According to SevenNet-l3i5 (machine-learned potential), a Hf-on-Zr substitution (Hf_{Zr}) (site 2 of 3) in Zr3Al2 (P42/mnm) (1/24 substitution) has a ΔE_sub of 0.14 eV.

At the LAK level, a Bi-on-Mg substitution (Bi_{Mg}) in AlB2-type magnesium diboride (1/8 substitution) (remark: doubtful: it includes the strain energy of another functional's geometry) shows a ΔE_sub of 4.39 eV.

At the HSE06 level, an As-on-Se substitution (As_{Se}) (site 3 of 3) in Li2Ta2Se3S (P3m1) (1/12 substitution) shows a ΔE_sub of 1.24 eV.

According to r2SCAN+rVV10, a Pb-on-Ba substitution (Pb_{Ba}) (11-fold site) in Ba2PN3 (P-1) (1/12 substitution) has a ΔE_sub of 3.05 eV.

At the LDA level, Zr substituting for Nb in Sc2NbSi2 (P4/mbm) (1 in 6) (remark: doubtful: it includes the strain energy of another functional's geometry) shows a ΔE_sub of -0.16 eV.

According to r2SCAN+SOC, Pd substituting for Pt (next to 2 Ga, 8 Pt and 2 Y) in YPt6Ga (P4/mmm) (1 in 24) (remark: doubtful: it includes the strain energy of another functional's geometry) has a ΔE_sub of 0.00 eV.

At the GAM level, a Fe-on-Cd substitution (Fe_{Cd}) in chalcopyrite cadmium tin diarsenide (1/8 substitution) (remark: doubtful: it includes the strain energy of another functional's geometry) shows a ΔE_sub of 1.32 eV.

According to r2SCAN, a Br-on-Se substitution (Br_{Se}) (site 2 of 2) in Pb8S3Se4Te (P4/mmm) (1/8 substitution) (remark: doubtful) has a ΔE_sub of 0.32 eV.